| compound | symmetry | case | method | remark | result | expt. |
|---|---|---|---|---|---|---|
| VFe<sub>3</sub> | #221 | -0.5% axial strain in the [111] direction | HSE06 | doubtful | magnetic moment 1.25 μ_B/atom | - |
| NaLa<sub>2</sub>InTe<sub>4</sub> | #10 | - | MACE-MPA-0 (machine-learned potential) | - | wavenumber of the lowest-lying optical phonon at the Brillouin zone centre (negative if imaginary) 36.07 cm-1 | - |
| CuZn<sub>2</sub>GaTe<sub>4</sub> | #121 | biaxially strained by +0.8% in the (100) plane | AM05 | - | strain energy per atom 0.706 meV/atom; direction-averaged in-plane stress σ<sub>ip</sub> (positive for tension) 0.521 GPa | - |
| MgHfN<sub>2</sub> | #62 | - | HSE06 | - | theoretical VBM–CBM gap 2.64 eV | - |
| WMo<sub>2</sub>SSe<sub>5</sub> | #8 | - | BEEF-vdW | - | average volume per atom 22.0 Å3/atom | - |
| Ir<sub>4</sub>Sn<sub>7</sub>Pb | #215 | - | r2SCAN | - | theoretical VBM–CBM gap 0.00 eV | - |
| RhCu<sub>4</sub>Al<sub>3</sub> | #156 | - | AM05 | - | theoretical VBM–CBM gap 0.00 eV | - |
| NbMo2Se2Te4 | P3m1 | -1.5% biaxial strain in the (0001) plane | LDA | - | theoretical VBM–CBM gap 0.00 eV | - |
| Zn<sub>3</sub>HgS<sub>3</sub>Se | #38 | - | MS0 | - | average electron effective mass 0.14 mₑ | - |
| Ti<sub>3</sub>Fe<sub>6</sub>In<sub>2</sub>Ga | #71 | - | PBEsol | - | average volume per atom 12.9 Å3/atom | - |
| cadmium metaniobate | #12 | - | r2SCAN | doubtful | average electron effective mass 1.47 mₑ | - |
| Cd<sub>4</sub>Zn<sub>2</sub>Se<sub>5</sub>Te | #156 | at 2 GPa | N12 | - | theoretical VBM–CBM gap 0.00 eV | - |
| HfTiO4 | I41md | +3.6% uniaxial strain along [001] | PET-OMat-S+D3(BJ) (machine-learned potential) | - | strain energy per atom 16.53 meV/atom; applied uniaxial stress (σ > 0 for tension) 12.46 GPa | - |
| Cs<sub>3</sub>NaMoWO<sub>8</sub> | #156 | biaxially strained by -0.5% in the (0001) plane | r2SCAN+D3(BJ)-ATM | - | theoretical VBM–CBM gap 5.08 eV | - |
| Cr4N | Cmmm | at 7.5 GPa | HSE06 | - | average volume per atom 9.8 Å3/atom | - |
| Ca<sub>2</sub>ScNbO<sub>6</sub> | #148 | - | HSE06 | - | heat of formation -3.23 eV/atom | - |
| GeSi2 | P-3m1 | at 2 GPa | HSE06 | - | theoretical VBM–CBM gap 1.08 eV | - |
| TaWSe<sub>3</sub>Te | #156 | - | rVV10 | - | near-Fermi-level density of states (DOS, window half-width ≈ 0.2 eV) 0.564 states/eV per atom | - |
| CsInS<sub>2</sub> | #140 | - | r2SCAN | - | average volume per atom 30.7 Å3/atom | - |
| Ti<sub>2</sub>In | #194 | - | HISS | - | theoretical VBM–CBM gap 0.00 eV | - |
| Ti<sub>3</sub>Cu<sub>2</sub> | #139 | at 2 GPa | LDA | - | average volume per atom 13.7 Å3/atom | - |
| Ga<sub>3</sub>AlNP<sub>3</sub> | #25 | - | PBEsol | - | hole effective mass m<sub>h</sub>* harmonically averaged over directions 0.265 mₑ; G<sub>Hill</sub> 55.20 GPa; E<sub>VRH</sub> 139.8 GPa; polycrystalline Poisson's ratio ν (Hill average) 0.266; empirical Vickers hardness estimate 8.336 GPa | - |
| Sn3Se4Te2 | P3m1 | at 3 GPa | rVV10 | doubtful: it relaxed to a cell whose proportions differ from the given one's by over 8% | near-Fermi-level density of states (DOS, window half-width ≈ 0.2 eV) 0.475 states/eV per atom | - |
| wurtzite beryllia | #186 | - | B3PW91 | - | theoretical VBM–CBM gap 9.84 eV | band gap 10.6 eV |